DFT results

Calculations on AlSrTlF6 in Imma with r²SCAN yield an average net Bader charge per Tl atom of 0.91 e, an average net Bader charge per Sr atom of 1.73 e, an average net Bader charge per Al atom of 2.64 e and an average net Bader charge per F atom of -0.88 e.

Calculations on Pt8Cr2P in P4/mmm with r²SCAN yield an average net Bader charge per Cr atom of 1.20 e, an average net Bader charge per Pt atom of -0.34 e and an average net Bader charge per P atom of 0.34 e.

With r²SCAN, we obtain for Al6Ga5Zn in C2/m an average net Bader charge per Zn atom of -0.24 e, an average net Bader charge per Ga atom of -0.45 e and an average net Bader charge per Al atom of 0.42 e.

Calculations on VZnSF5 in P-1 with r2SCAN+U yield an average net Bader charge per Zn atom of 1.38 e, an average net Bader charge per V atom of 2.31 e, an average net Bader charge per S atom of -0.18 e and an average net Bader charge per F atom of -0.70 e.